| crystal | case | functional | remark | min. Sn-Al interatomic distance, d_min [Å] | min. Sn-Cu interatomic distance, d_min [Å] | Bader-analysis charge state of the tin solute (negative = electrons gained) [e] | additional expansion perpendicular to the boundary plane vs. the clean boundary [Å] |
|---|---|---|---|---|---|---|---|
| Sn substituting for Al at the Σ5 (310)[001] symmetric tilt grain boundary in θ-CuAl2 | areal solute density 2.2 atoms/nm² | DFT (r2SCAN) | may include another fault beside the boundary | 2.84 | 2.92 | -0.34 | 0.10 |